TaRuPtPd [Pmmm], neutral Pd vacancy, 32-atom cell by r²SCAN+D3(BJ)-ATM → density of states within about 0.4 eV of the Fermi level 0.579 states/eV per atom